Simulation summary

[HSE] rhombohedral perovskite lanthanum aluminate, Ca–Sr complex (Ca(La)–Sr(La)): metastable transition level above valence band (-1/-2) = 0.46 eV, metastable transition level below conduction band (-1/-2) = 5.00 eV